First-principles data

orthorhombic MnRuIr4 (Pmmm), Mössbauer signal from 99Ru nuclei
functional: DFT-r2SCAN
Ru Mössbauer shift δ (w.r.t. Ru metal): -0.15 mm/s
Ru quadrupole coupling constant: 0.16 mm/s
V_zz(Ru): 2.09 ×10²¹ V/m²
quadrupole asymmetry parameter for ruthenium: 0.58

tetragonal Tl4Ru2OCl10 (I4/mmm), Mössbauer signal from 99Ru nuclei
functional: r²SCAN+rVV10
Ru Mössbauer shift δ (w.r.t. Ru metal): -0.35 mm/s
Ru quadrupole coupling constant: 0.72 mm/s
V_zz(Ru): 9.32 ×10²¹ V/m²
quadrupole asymmetry parameter for ruthenium: 0.00